Computed values

formula	symmetry	theory	net magnetic moment [μB/atom]
Sr2MnVO6	C2/m	PBE+U	0.00